Computed values

Q: What does r2SCAN give for the Sc-Ru-Sn compound Sc₈RuSn₂ (Immm, orthorhombic)?
A: The 5p orbital population per Sn atom (occupied states) is 3.5 and the barycentre of the filled part of the Sn 5p band referenced to the Fermi energy is -2.80 eV.